{"formula": "one CO molecule on free-standing graphene with a six-atom hole (one ring) whose 6 rim atoms are replaced by N", "xc": "transition-state theory on RPBE-D3(0) on r2SCAN+rVV10 geometries", "remark": "not checked against measurements; rough, by a factor of ten or more; no tunnelling", "log10 of the permeation rate per pore in s⁻¹ from the gas at 1 bar and 25 °C": -1.3, "log10 of the permeation rate per pore in s⁻¹ from the gas at 1 bar and 400 °C": 2.6}
{"formula": "one HF molecule on free-standing monolayer h-BN with a six-atom hole (one ring) whose 6 rim atoms each carry one H", "xc": "transition-state theory on rev-vdW-DF2 on r2SCAN+rVV10 geometries", "remark": "not checked against measurements; rough, by a factor of ten or more; no tunnelling", "log10 of the permeation rate per pore in s⁻¹ from the gas at 1 bar and 25 °C": -3.5, "log10 of the permeation rate per pore in s⁻¹ from the gas at 1 bar and 400 °C": 1.3}